Ge(111) with every top Ge atom bearing a single H, etch step (*Ge)Si(OH)3 + H(g) → *Ge• + SiH(OH)3(g) (H• breaking the last Si-Ge back bond, from the Si side), surface unit cell of 1.25 nm²
functional: r2SCAN+rVV10
remark: this method missed its lab check on barriers; no saddle was found; semilocal DFT tends to lower or remove radicals' barriers
ΔE‡ relative to the initial state: 0.00 eV
overall barrier including desorption (largest rise from any state to a later one): 0.25 eV

bare θ-TaN(0001), ending in Ta, ordered monolayer of the phosphonic acid C6H7O3P (R-PO(OH)2 → RPO3H* + ½ H2, R = phenyl), 3.36 molecules per nm², 1 per cell
functional: r2SCAN+rVV10 on rev-vdW-DF2 geometries
remark: this kind of calculation missed its lab check; such changes were mostly too negative; a packing that reacted further is lower, so the layer may not last
ΔΦ: -3.38 eV

α-cristobalite SiO2 (101) with silanol number α_OH = 4.9 nm⁻² (single silanols), O atom (in Cl2HO3Si; bonded to 2 O) of the adsorbed product of the step O-SiHCl2* + O3 → O-SiCl2(OOOH)* (earlier: SiHCl3 binds at O-H and loses Cl as HCl), coverage = 0.61/nm2
functional: r2SCAN ΔSCF on r2SCAN+rVV10 geometries
remark: not checked against measurements; the product may have lower forms; less sure, as electrons probably drifted into a level that the hole pulls down
O 1s BE shift relative to gas-phase O3, O bonded to 2 O: -6.17 eV
O 1s final-state (relaxation) shift relative to O bonded to 2 O in gas-phase O3: -1.97 eV

pristine Ir(111) slab, band of the rock of CH3 bonded to N (the highest in wavenumber of 3 such; one mode per cell) at the reacting site before the step NMe2* + H* → HNMe2 (earlier: HNMe2 dissociates at a bond to H), 1.0 nm² supercell
functional: r2SCAN+rVV10
contribution of the assigned motion to the band: 71 %

Al(CH3CH(CH2)CH3)2 adsorbed on Al/Cu-terminated η2-CuAl(001) (axes b < c < a)
functional: rev-vdW-DF2
shortest aluminum-aluminum bond from adsorbate to surface: 2.60 Å
smallest bond length between Al of the adsorbate and Cu of the surface: 2.75 Å
smallest bond length between C of the adsorbate and Al of the surface: 2.28 Å
d_max(Al-C) within the adsorbate: 2.15 Å
length of the longest C-C bond within the adsorbed species: 1.54 Å

polar orthorhombic (Pca21) Hf0.5Zr0.5O2 with Sr on 3.12% of the cation sites and compensating vacancies on 1.56% of the O sites, (001) film at -3% biaxial strain, one quasi-random Zr16Hf15SrO63 cell, uniform polarization reversal with oxygen crossing the cation planes, through Pbcm
functional: r2SCAN+rVV10
cell volume per cation at the saddle point: 32.42 Å³
calculated bandgap (at the transition state): 4.0 eV

stibnite Sb2S3 (space group Pnma), Mg on Sb's site, on the 4c site with 6 S neighbours at a mean 2.84 Å
functional: r2SCAN+rVV10
shortest Mg–S bond length, q = +1: 2.47 Å
off-center displacement of Mg (charge state +1): 0.80 Å

amorphous Ga-Zn oxide (Ga:Zn = 1:5), O atom (bonded to 1 Ga and 2 Zn; 3.41 Å from the defect) at interstitial H (charge +1; as a hydroxyl; nearest metals Zn at 2.5 Å, Zn at 2.5 Å, Zn at 2.6 Å, Zn at 2.8 Å and Zn at 2.9 Å)
functional: HSE06 on r2SCAN geometries
remark: such values missed their lab check; a learned potential made the glass; includes a lasting rearrangement of the glass
NQCC C_Q for ¹⁷O: 4.16 MHz

AlCl-covered Al/Ru-terminated RuAl(110), 1.01 nm² surface supercell
functional: rev-vdW-DF2
remark: not checked against measurements
mean energy of adsorption per adsorbed species at 1.0 nm⁻² (more negative = stronger binding, zero = unbound): -3.02 eV
mean energy of adsorption per adsorbed species at 7.9 nm⁻² (more negative = stronger binding, zero = unbound): -3.44 eV
mean energy of adsorption per adsorbed species at 8.9 nm⁻² (more negative = stronger binding, zero = unbound): -3.31 eV
mean energy of adsorption per adsorbed species at 9.9 nm⁻² (more negative = stronger binding, zero = unbound): -3.18 eV
mean energy of adsorption per adsorbed species at 10.9 nm⁻² (more negative = stronger binding, zero = unbound): -2.92 eV
mean energy of adsorption per adsorbed species at 11.8 nm⁻² (more negative = stronger binding, zero = unbound): -2.70 eV

amorphous In-Zn oxide (In:Zn = 1:5), O atom (bonded to 1 In and 3 Zn; 2.75 Å from the defect) (the lower in coupling of 2 such) at an O vacancy holding two H (charge 0; as two H on metals; the missing O was bonded to 4 Zn; nearest metals Zn at 1.9 Å, Zn at 1.9 Å, Zn at 2.3 Å, Zn at 2.4 Å and Zn at 3.1 Å)
functional: LAK on r2SCAN geometries
remark: such values missed their lab check; a learned potential made the glass
NQCC C_Q for ¹⁷O: -2.28 MHz

Co (space group P63/mmc, #194), free-standing (0001) slab, 3.96 nm thick,, 20-atomic-layer-thick film
functional: r2SCAN on rescaled PBEsol geometries
density of states at the Fermi level: 0.746 states/(eV atom)

Ga2O3 in the amorphous phase, O atom (bonded to 2 Ga at 1.76 to 1.83 Å), quenched structure 5, no defects
functional: HSE06 on r2SCAN geometries
remark: such values missed their lab check; a learned potential made the glass
NQCC C_Q for ¹⁷O: 5.90 MHz